Computed values

| crystal | symmetry | lab value | theory | remark | result |
|---|---|---|---|---|---|
| Hg2Ge | No. 225 | - | DFT (LDA) | - | density of states within about 0.2 eV of the Fermi level 0.352 states/eV per atom; mean Fermi velocity 9.943 10⁵ m/s |
| hcp metallic silver | No. 194 | - | DFT-PBE | - | density of states within about 0.2 eV of the Fermi level 0.278 states/eV per atom; mean Fermi velocity 13.45 10⁵ m/s |
| Mo6CoIr | No. 200 | - | DFT (r2SCAN) | - | density of states within about 0.2 eV of the Fermi level 0.971 states/eV per atom; spin polarisation near the Fermi level -13.76 %; largest spin moment on one atom 1.853 μB |
| kagome iron monostannide | - | ordered moment = 1.5 μB (hexagonal, for Fe, neutron diffraction) | DFT (r2SCAN) | not the ground state | density of states within about 0.2 eV of the Fermi level 0.469 states/eV per atom; spin polarisation near the Fermi level 0.04 %; largest spin moment on one atom 2.576 μB |